rhombohedral GaAl4Sb5 [R3m] / MACE-MPA-0 (machine-learned potential) / elastic stiffness constant C44: 22.21 GPa / Poisson's ratio (Voigt–Reuss–Hill average): 0.293 / empirically estimated Vickers hardness: 3.821 GPa / aggregate compressional wave velocity V_P: 4.451 km/s / transverse wave speed c_T in a polycrystalline solid: 2.406 km/s / Θ_D (elastic): 257.7 K